## C₁₀H₁₁BrN₃O₃Re [P-1]
r2SCAN+rVV10 results
electron effective mass: 5.50 m_e

## Au5 Ga2 Sn2 [C2/m]
r2SCAN meta-GGA results
resistivity times mean free path along worst axis: 18.0 ×10⁻¹⁶ Ω m²